Calculated properties

crystal & system & method & remark & result \\
\hline
thermal ALD of CuAl2 on Al-terminated θ-CuAl2(001) from Cu(hfac)(cod), then Al(N(CH3)2)3, then H2 & doses: 10 Pa for 2 s then 100 Pa for 10 s then 100 Pa for 10 s, with 5 s purges, cod: 1,5-cyclooctadiene, hfac: hexafluoroacetylacetonate & a mean-field microkinetic model on optB88-vdW//rev-vdW-DF2 (worse than guessing on published processes) & this model missed its lab check; the precursor already loosens a ligand as it lands; the model has no sink for the precursor's carbon, so any that stays limits growth; saturation is unsure, as dense layers rebuild the surface; no growth of CuAl2, with solid Al2O3 favoured; that may be false, as this functional puts deposition too far uphill; not yet steady & net growth per cycle of aluminum at a deposition temperature of 400 °C 0.19 atoms/nm²; net growth per cycle of copper at a deposition temperature of 400 °C 0.020 atoms/nm² \\
thermal ALD of NiAl on Al-terminated NiAl(100) from Ni(iPr-amd)2, then AlCl3, then H2 & doses: 10 Pa for 2 s then 100 Pa for 10 s then 100 Pa for 10 s, with 5 s purges, iPr-amd: N,N'-diisopropylacetamidinate & a mean-field microkinetic model on optB88-vdW//rev-vdW-DF2 (worse than guessing on published processes) & this model missed its lab check; the model has no sink for the precursor's carbon, so any that stays limits growth; no growth of NiAl, with solid AlN favoured; that may be false, as this functional puts deposition too far uphill; not yet steady & net growth per cycle of aluminum at a deposition temperature of 200 °C 0.00 atoms/nm²; net growth per cycle of nickel at a deposition temperature of 200 °C 0.00 atoms/nm² \\
three-pulse thermal ALD process for Ni₂Al₃ with Ni(PF₃)₄ first, Al(CH₃)₂Cl second and H₂ third on Al-terminated Ni₂Al₃(10-11) & doses: 10 Pa for 2 s then 100 Pa for 10 s then 100 Pa for 10 s, with 5 s purges & a mean-field microkinetic model on optB88-vdW//rev-vdW-DF2 (worse than guessing on published processes) & this model missed its lab check; saturation is unsure, as dense layers rebuild the surface; no growth of Ni2Al3; that may be false, as this functional puts deposition too far uphill & net growth per cycle of aluminum at a deposition temperature of 100 °C 0.00 atoms/nm²; net growth per cycle of nickel at a deposition temperature of 100 °C 0.00 atoms/nm² \\
thermal ALD of CoAl on Al/Co-terminated CoAl(110) from Co(tmeda)Cl2, then AlH(CH3)2 & doses: 10 Pa for 2 s then 100 Pa for 10 s, with 5 s purges, tmeda: tetramethylethylenediamine & a mean-field microkinetic model on r2SCAN+rVV10//rev-vdW-DF2 (worse than guessing on published processes) & this model missed its lab check; the model has no sink for the precursor's carbon, so any that stays limits growth; the slab's lower magnetic state isn't used; the cycles deposit an excess of the co-reactant's metal, with solid C favoured; the co-reactant alone keeps depositing its own metal & net growth per cycle of aluminum at a deposition temperature of 300 °C 70 atoms/nm²; net growth per cycle of cobalt at a deposition temperature of 300 °C 0.00 atoms/nm²; net growth per cycle of aluminum at a deposition temperature of 400 °C 3900 atoms/nm²; net growth per cycle of cobalt at a deposition temperature of 400 °C 0.00 atoms/nm² \\
thermal ALD of ZrAl3 on Al-terminated D023-ZrAl3(110) from ZrCpCl3, then Al(CH3)3, then H2 & doses: 10 Pa for 2 s then 100 Pa for 10 s then 100 Pa for 10 s, with 5 s purges & a mean-field microkinetic model on rev-vdW-DF2 (worse than guessing on published processes) & this model missed its lab check; the model has no sink for the precursor's carbon, so any that stays limits growth; no growth of ZrAl3, with solid C favoured; that may be false, as this functional puts deposition too far uphill; the co-reactant alone keeps depositing its own metal & net growth per cycle of aluminum at a deposition temperature of 400 °C 0.36 atoms/nm²; net growth per cycle of zirconium at a deposition temperature of 400 °C 0.012 atoms/nm² \\
thermal ALD of RuAl on Al/Ru-terminated RuAl(110) from [RuCl2(CO)3]2, then Al(CH3)3 & doses: 10 Pa for 2 s then 100 Pa for 10 s, with 5 s purges & a mean-field microkinetic model on r2SCAN+rVV10//rev-vdW-DF2 (worse than guessing on published processes) & this model missed its lab check; growth from the precursor alone may be false; the model has no sink for the precursor's carbon, so any that stays limits growth; saturation is unsure, as dense layers rebuild the surface; the slab's lower magnetic state isn't used; no growth of RuAl, with solid C favoured; that may be false, as this functional puts deposition too far uphill & net growth per cycle of aluminum at a deposition temperature of 100 °C 0.00 atoms/nm²; net growth per cycle of ruthenium at a deposition temperature of 100 °C 0.00 atoms/nm²; net growth per cycle of aluminum at a deposition temperature of 300 °C 0.00 atoms/nm²; net growth per cycle of ruthenium at a deposition temperature of 300 °C 0.00 atoms/nm² \\
thermal ALD of RhAl on Al/Rh-terminated RhAl(110) from [RhCl(PF3)2]2, then Al(C2H5)3 & doses: 10 Pa for 2 s then 100 Pa for 10 s, with 5 s purges & a mean-field microkinetic model on r2SCAN+rVV10//rev-vdW-DF2 (worse than guessing on published processes) & this model missed its lab check; growth from the precursor alone may be false; self-limited growth, off the film's composition, with solid Rh2P favoured; the cycles swing, perhaps falsely, and their mean is taken & net growth per cycle of aluminum at a deposition temperature of 100 °C 1.0 atoms/nm²; net growth per cycle of rhodium at a deposition temperature of 100 °C 6.0 atoms/nm² \\
thermal ALD of CuAl on Al/Cu-terminated η2-CuAl(001) (axes b < c < a) from Cu(dmap)2, then AlH(CH3)2 & doses: 10 Pa for 2 s then 100 Pa for 10 s, with 5 s purges, dmap: 1-dimethylamino-2-propoxide & a mean-field microkinetic model on optB88-vdW//rev-vdW-DF2 (worse than guessing on published processes) & this model missed its lab check; growth from the precursor alone may be false; the precursor already loosens a ligand as it lands; the model has no sink for the precursor's carbon, so any that stays limits growth; saturation is unsure, as dense layers rebuild the surface; growth, off the film's composition, with solid Al2O3 favoured; the amount may depend on the film's assumed reach; the co-reactant alone keeps depositing its own metal & net growth per cycle of aluminum at a deposition temperature of 100 °C 12 atoms/nm²; net growth per cycle of copper at a deposition temperature of 100 °C 5.8 atoms/nm² \\